Calculated properties

r2SCAN+rVV10 predicts that SiH3(NMe2) adsorbed on hydroxylated monoclinic ZrO2(-111), with 2.3 terminal OH, 2.3 bridging OH and 2.3 H2O per nm² (coverage 0.75 per nm², intact) has a length of the shortest adsorbate-to-surface N-Zr bond of 2.38 Å, a length of the shortest adsorbate-to-surface H-Zr bond of 2.07 Å, a length of the shortest adsorbate-to-surface Si-O bond of 1.83 Å, a largest Δd(Si-H) on adsorption of 0.208 Å, a largest Δd(Si-N) on adsorption of 0.174 Å and a largest Δd(C-N) on adsorption of 0.030 Å.